r²SCAN+rVV10 gives amorphous Sb17Ge9Se64Te10 (remark: a learned potential made the glass) an average Z*(Ge) of 2.61 e, an average Z*(Sb) of 3.12 e, an average Z*(Se) of -1.36 e and an average Z*(Te) of 1.12 e. r²SCAN+rVV10 predicts that amorphous AlLuHfSiOx (Al:Lu:Hf:Si = 52:21:18:9) (remark: a learned potential made the glass) has an average Z*(Al) of 2.82 e, an average Z*(Hf) of 4.55 e, an average Z*(Lu) of 3.57 e, an average Z*(O) of -2.03 e and an average Z*(Si) of 3.31 e.